Simulation summary

Q: What does ωB97X-D3(BJ) give for the gas-phase ligand exchange Mo(CH2CHCH2)Cp(CO)2 + AlH(CH3)2 → MoHCp(CO)2 + Al(CH2CHCH2)(CH3)2?
A: The S(products) − S(reactants) at 298 K and 1 bar is 27.0 J/(mol K) and the ΔZPE_rxn is -2.1 kJ/mol.